With DFT-r2SCAN, we obtain for Sn as a dilute alloying solute in L10 NiPt [P4/mmm, no. 123] (remark: it replaces Ni) a heat of solution at saturation of 0.47 eV and a change of volume of 9.8 Å³ per solute atom. Calculations on the (111) surface of LuCu5 [F-43m] (ending in 3 Cu over Cu and, on the other side, ending in Lu over Cu) with DFT-r2SCAN yield a mean surface energy of 1.64 J/m² and a mean tensile surface stress averaged over directions of 1.8 N/m. Calculations on the (10-11) 1T-GeI2 surface (top layer I, then Ge) with r²SCAN+rVV10 yield a tensile surface stress averaged over directions of 0.1 N/m. With r²SCAN with HSE06 band edges, we obtain for the point defect Va_{S} in ordered Hg0.5Zn0.5S [P-4m2, no. 115] (Δμ at the growth limit of lowest defect ΔH_f) (remark: further charges may be stable) a formation energy with Fermi level in mid gap of 1.13 eV. With r²SCAN+rVV10, we obtain for the point defect Va_{Cu}[0] in Cu2ZrTe3 [C2/m, no. 12] (under Cu-rich conditions, 4i site with fractional coordinates 0.29, 0, 0.58) a unrelaxed formation energy of 0.32 eV and a change of net moment of 0.0 μB. Calculations on the point defect Al_{Zn} in ordered Cd0.75Zn0.25Te [I-42m, no. 121] with DFT-HSE06 yield a transition level above valence band (+1/0) of 1.70 eV and a transition level below conduction band (+1/0) of 0.01 eV. With DFT-r2SCAN, we obtain for the (100) surface of CoIrZn6 [Pmm2] (ending in CoZn3 over IrZn3) a work function of 4.63 eV. With r²SCAN with HSE06 band edges, we obtain for the point defect Cr_{Lu} in scheelite-type LuVO4 [I4_1/a, no. 88] (Δμ at the growth limit of lowest defect ΔH_f) a formation energy with Fermi level at valence band top (charge +3) of -0.97 eV, a formation energy with Fermi level at valence band top (charge +2) of -0.29 eV, a formation energy with Fermi level at valence band top (charge +1) of 0.54 eV, a formation energy with Fermi level at valence band top (charge 0) of 1.51 eV, a formation energy with Fermi level at valence band top (charge -1) of 4.89 eV and a formation energy with Fermi level at valence band top (charge -2) of 9.17 eV. Calculations on Zn on Se's site in MgZnSe2 [P3m1] (site 1a at 0 0 0.62) with r²SCAN+rVV10 with HSE06 band edges (remark: further charges may be stable) yield a unpaired electrons (charge +2) of 0.00, a unpaired electrons (charge +1) of 1, a unpaired electrons (charge 0) of 0.00 and a unpaired electrons (charge -1) of 1. With r²SCAN with HSE06 band edges, we obtain for the point defect Ti_{Zn} in ilmenite-type ZnTiO3 (Δμ at the growth limit of lowest defect ΔH_f) (remark: further charges may be stable) a formation energy with Fermi level at valence band top (charge +2) of -6.19 eV and a formation energy with Fermi level at valence band top (charge 0) of 1.30 eV. With DFT-HSE06, we obtain for Li on Ca's site in Ca3HfZr2N6 [C2/m] (site 2a at 0 0 0) a transition level above valence band (0/-1) of 0.00 eV and a transition level below conduction band (0/-1) of 1.41 eV. With r²SCAN+rVV10 with HSE06 band edges, we obtain for the point defect Hg_{i} in ordered Hg0.5Zn0.5Se [Pna2_1, no. 33] (Δμ at the growth limit of lowest defect ΔH_f) (remark: further charges may be stable) a formation energy with Fermi level at valence band top (charge +2) of 0.43 eV, a formation energy with Fermi level at valence band top (charge +1) of 1.21 eV and a formation energy with Fermi level at valence band top (charge 0) of 2.11 eV.